Within r²SCAN+rVV10, SiMe3Cl adsorbed on fluorinated monoclinic ZrO2(001), with 7.5 bridging F per nm² (associative (non-dissociative) adsorption at 0.93 nm⁻²) (remark: at best metastable, as a reacted form is lower in r2SCAN+rVV10) is found to have a d_min(Cl_ads-Zr_surf) of 2.85 Å and a largest Δd(Si-Cl) on adsorption of 0.052 Å.